Computed values

With DFT-r2SCAN, we obtain for Fe4AlB6 [Cmmm] (face: (0 1 0), element: Al) a surface energy of the lowest termination of (010) of 1.70 J/m², a work function of the lowest termination of (010) of 5.17 eV and a share of Al in (010) as seen from above of 0.00 %.
Calculations on Ru₂LaSiC [Cmcm] (face: (0 1 0)) with DFT-r2SCAN yield a surface energy of the lowest termination of (010) of 1.50 J/m².